First-principles data

rearranged form of fluorinated wurtzite ZnO(10-10), with F, recoil ejection of ZnF from the surface, kick along the outward normal to the group ZnF as a whole with ligands that it shared with its neighbours, which has 3 Zn-F, 1 Zn-O and 1 F-Zn bonds to the surface and whose Zn lies 1.34 Å below the highest atom, 1.34 nm² cell at 0 K
functional: HSE06 on r²SCAN geometries
remark: not checked against measurements
rigid separation energy of neutral ZnF from the surface (no atoms relaxed): 7.72 eV

AlCp adsorbed on Al-terminated NiAl(100)
functional: rev-vdW-DF2
remark: an adsorbate's ring lies on the surface, and has nearly left its metal
shortest bond between an Al atom of the adsorbate and an Al atom of the surface: 2.58 Å
nearest surface Al distance from adsorbate C: 2.04 Å
longest C-C bond length in the adsorbate: 1.57 Å
intramolecular Al–C bond length of the adsorbed species: 2.01 Å

reaction MoH2(EtCp)2* + O* → MoH2(cyclo[C(CH2CH2)CHCHCHCH])(EtCp)* + OH* on Mo(110) precovered with 9.1 O per nm², 1.75 nm² surface supercell
functional: r²SCAN+rVV10//rev-vdW-DF2
remark: the same calculation in rev-vdW-DF2 missed its lab check on clean surfaces' barriers; an adsorbate's ring lies on the surface, and has nearly left its metal
E_a relative to separately adsorbed reactants: 2.54 eV

amorphous Si42C10O64 cell representing H-free SiOC with 9 at.% C, reaction Si-O + HBr → Si-Br + H-O of one molecule with one Si-O bond, reaction product for one scissile bond of 1.68 Å, chosen for a low-energy TS, Si under attack linked to 3 O and 1 C, leaving-group O linked to 2 Si at 125° to that bond
functional: r²SCAN+rVV10
remark: the glass is a bond-switching model
internuclear distance r between the attacked silicon and the leaving oxygen: 3.58 Å
Si–Br_mol distance at the attacked Si: 2.24 Å
r(Br_mol···H_transferred): 2.22 Å
interatomic distance between the departing O and the migrating H: 0.97 Å

the reaction SiH3CH3* → SiH2CH3* + H* on Ni/Si-terminated NiSi(111) precovered with 8.6 CO per nm², 1.16 nm² cell
functional: rev-vdW-DF2
remark: this method missed its lab check on clean surfaces' barriers; the surface itself rearranges
activation energy (E_a) relative to the adsorbed reactant state: 0.97 eV
transition-state level on the energy profile, with the gas-phase reactant as zero: 0.62 eV
transition-state energy relative to that on the clean surface, both referenced to the gas phase: 0.82 eV

HfSSe-on-ZrS2 bilayer, AbC BcA stacked, with the HfSSe layer ordered S-Hf-Se upward, stacking notation starts at the bottom, capitals mark anions, common in-plane lattice imposed on the layers
functional: optB86b-vdW
remark: not checked against measurements
vacuum-aligned VBM (upper-side vacuum): -5.846 eV
conduction-band minimum (CBM) measured from the upper-surface vacuum level: -5.489 eV

SnSSe(Se-Sn-S)/ZrS2 in AbC AbC stacking, SnSSe on top and its atoms listed from the bottom, stacking notation starts at the bottom, capitals mark anions, common in-plane lattice imposed on the layers
functional: rev-vdW-DF2
remark: not checked against measurements
electrostatic potential of the top vacuum region relative to the bottom one: -302.8 mV
ω_shear (rigid layers): 17.2 cm^-1
interlayer breathing mode frequency in the rigid-layer approximation: 35.5 cm^-1

bare GaN(10-10), Cl atom (bonded to Cl, and to Ga of the surface) of intact adsorbed Cl2, coverage 1.01 per nm²
functional: PBEsol ΔSCF on r²SCAN+rVV10 geometries
remark: its lab check passed, but had no case like this; at best metastable, as a reacted form is lower; less sure, as electrons probably drifted into a level that the hole pulls down
E_B(Cl 2p3/2) (adsorbate-free surface E_vac = 0, calibrated to one experimental line): 204.71 eV

Re in P63/mmc, freestanding [2-1-10]-oriented nanowire, 1.25 nm in diameter,, 23-atom repeat unit, axial transport at 300 K
functional: r2SCAN meta-GGA
remark: not checked against measurements
ballistic-limit conductance (chemical potential shift Δμ = -0.2 eV): 16.8 G₀
ballistic-limit conductance (chemical potential shift Δμ = -0.1 eV): 16.0 G₀
ballistic-limit conductance (chemical potential shift Δμ = +0.1 eV): 18.2 G₀
ballistic-limit conductance (chemical potential shift Δμ = +0.2 eV): 16.9 G₀

Si(001)-2×1 surface without adsorbates, band of the symmetric Ge-H stretch of GeH2 bonded to two Ge (one mode per cell) at the reacting site after the step Ge2H6(g) → Ge2H5* + H* (at the two atoms of one dimer (bare Si and bare Ge)), 2.4 nm² supercell
functional: rev-vdW-DF2
remark: the product may have lower forms
average bond length for the stretching mode: 1.547 Å

a-In-Zn-O (cation ratio In:Zn = 2:1), O atom (neighbours Zn at 1.98 Å (which has 4 O), Zn at 2.00 Å (4 O), Zn at 2.16 Å (4 O), In at 2.20 Å (5 O); 1.61 Å from the defect) at an O vacancy (charge +2; the missing O was bonded to 1 In and 3 Zn; nearest metals Zn at 1.8 Å, Zn at 2.0 Å, In at 2.7 Å, Zn at 2.7 Å and In at 3.3 Å), broadening of 1 eV, energy axis shifted so the ZnO peak matches experiment
functional: r²SCAN with half a core hole
remark: such values missed their lab check; a learned potential made the glass
O K-edge absorption threshold (taken at a cross-section of 0.25 Mb): 531.59 eV
O K-edge absorption centroid position in the 528–548 eV window: 538.22 eV
O K-edge XANES peak energy (peak 1 of 2): 535.2 eV
energy of the 2nd of 2 peaks in the O K-edge XANES: 536.9 eV

zinc-blende BAs, As-H pair (As_B–H_i), charge +1, C3v symmetry, local vibrational mode: the highest of 2, mainly a stretch of As-H
functional: r2SCAN meta-GGA
remark: the cell may be too small
kinetic energy distribution (KED) fraction for the H atom in the defect: 0.99
tilt of the defect H atom's oscillation direction away from ⟨111⟩: 0 °